Computed values

NiIrPt [P4/nmm]; r2SCAN; states at the Fermi level per eV per atom of its element (Ni 3d) 1.05; states at the Fermi level per eV per atom of its element (Ir 5d) 0.99; states at the Fermi level per eV per atom of its element (Pt 5d) 0.87
LaCuSi$_3$ [I4mm]; r2SCAN; states at the Fermi level per eV per atom of its element (La 5d) 0.44; states at the Fermi level per eV per atom of its element (La 4f) 0.15; states at the Fermi level per eV per atom of its element (Cu 3d) 0.13; states at the Fermi level per eV per atom of its element (Si 3p) 0.28